Crystal  Space group  Method  Im ε_inter at ħω = 3 eV  Im ε_inter at ħω = 5 eV
orthorhombic ErMnGe  Pnma, No. 62  r²SCAN  11  8.8